Computed values

hybrid DFT (HSE06) predicts that P2S3 (space group #14) has a theoretical least direct gap of 2.87 eV.